DFT results

Formula  Symmetry  Case  Method  Remark  Result
Gd2Pd6In  P-3m1  uniaxially strained by -0.75% along [0001]  HSE06 hybrid DFT  -  net spin moment 1.60 Bohr magnetons per atom
Sr2RuAlO6  Fm-3m  -  GGA-PBEsol  not the ground state  electronic DOS in a window of about ±0.2 eV centered on the Fermi energy 0.313 states/eV per atom; spin polarization near the Fermi level 11.66 %; maximum local spin moment 1.200 μB
Sr2CuO2ClI  I4mm  -  r2SCAN meta-GGA  -  calculated band-gap energy 0.00 eV
CdHg2ZnTe4  I-4  -1.6% (001) biaxial strain  r2SCAN meta-GGA  -  strain energy per atom 2.588 meV per atom; mean in-plane stress (negative in compression) -0.749 GPa
Nb2Co2GaBi  I-42d  -  PBEsol+DMFT  -  maximum PM-phase persistent d-shell moment 0.041 μB; maximum equal-time d-shell moment 1.737 μB
HfTa3Cr4  P4/mmm  -  BLYP  doubtful: it includes the strain energy of another functional's geometry  enthalpy of formation 0.07 eV atom⁻¹
Ga2AlN2P  P3m1  -  PBEsol+D3(BJ)  doubtful: it includes the strain energy of another functional's geometry  enthalpy of formation -0.48 eV atom⁻¹
Zr3CrSe6  R-3  -  HSE06 hybrid DFT  -  calculated band-gap energy 0.00 eV